Q: What does GFN1-xTB (tight binding) give for hcp Ru [P63/mmc] (+3% uniaxial strain along [0001], other dimensions held) (remark: without LO-TO splitting)?
A: The highest optical phonon frequency at Γ is 138 cm-1.

Q: What does r2SCAN give for tetragonal Si5Sn [I-4m2]?
A: The mean atomic volume is 22 A^3/atom.

Task: estimate the PET-OMAD-S (machine-learned potential) result for orthorhombic Al5As6Ga [C222] (remark: without LO-TO splitting).
Answer: highest optical phonon frequency at Γ 377 cm-1

Task: estimate the GW (G0W0 from PBEsol) result for CsCl-type AlRh.
Answer: near-Fermi-level density of states (DOS, window half-width ≈ 0.2 eV) 0.228 states/eV per atom and mean magnitude of the group velocity on the Fermi surface 5.802 10⁵ m/s